Computed values

We ran r2SCAN+rVV10 on diamond(100)-(2×1), with one H on each dimer atom, after replacing 4.0 H per nm² by Cl (1.01 nm² cell) (remark: this method missed its lab check on level shifts) and found that its vacuum potential energy step change from the unmodified surface, relative to the deep-slab potential is 1.44 eV.
We ran HSE06//r2SCAN+rVV10 on initially bare rutile SnO2(110), after replacing 4.7 O per nm² by 2 Br each (1.29 nm² cell) (remark: sensitive to the slab's thickness) and found that its vacuum potential energy step change from the unmodified surface, relative to the deep-slab potential is -0.77 eV.
When clean hexagonal La2O3(0001) after uptake of 0.8 HF/nm² (1.20 nm² cell) is calculated with r2SCAN+rVV10 (remark: a rebuilt layer, which a real surface needn't reach), the vacuum potential energy step change from the unmodified surface, relative to the deep-slab potential is -0.03 eV.
We ran HSE06//r2SCAN+rVV10 on the 4H-SiC(000-1) slab whose top C atoms each carry one H, after adsorbing 1.0 O per nm² (0.98 nm² cell) (remark: a rebuilt layer, which a real surface needn't reach; on the hexagonally stacked one of this polytype's two terraces; r2SCAN+rVV10 missed its lab check on level shifts) and found that its vacuum potential energy step change from the unmodified surface, relative to the deep-slab potential is 0.42 eV.